Calculated properties

At the r²SCAN+rVV10//rev-vdW-DF2 level, N2H4* dissociation to NH2NH* + H* on CO/Ir(111) with 7.8 CO species/nm² (periodic surface cell of 1.03 square nanometres) (remark: the same calculation in rev-vdW-DF2 missed its lab check on clean surfaces' barriers; the layer rearranges into a higher form than its reference, and a lower one may exist; any barrier to entering the layer is left out) shows a transition-state energy referenced to the vapor-phase reactant of -0.88 eV. At the r²SCAN+rVV10 level, the reaction La-O + H2 → La-H + H-O of one molecule with one La-O bond in a-LaAlO3 (at a representative 2.5 Å La–O bond, with the attacked La coordinated by 8 O, and the leaving O by 1 Al and 3 La at 92°, 98° and 104° to that bond) (remark: a learned potential made the glass; other bonds change too; includes a lasting rearrangement of the glass) shows a ZPE(pre-reaction complex) − ZPE(free molecule) − ZPE(empty glass) of 0.18 eV and a zero-point contribution to the energy of reaction (referenced to the isolated molecule and pristine glass) of 0.18 eV.